Simulation summary

We ran DFT-r2SCAN on interstitial O near SiO2 on the (0001) and (000-1) faces of 4H-SiC (0.6 Å into the amorphous SiO2 from interface 2, the C face, (000-1), of 4H-SiC against SiO2, bonded to 1 C + 2 Si at charge +2, bonded to 2 Si at charge -2) (remark: one site in one model; the same calculation in HSE06 missed its lab check) and found that its transition level above valence band of 4H-SiC (0/-2) is 2.39 eV.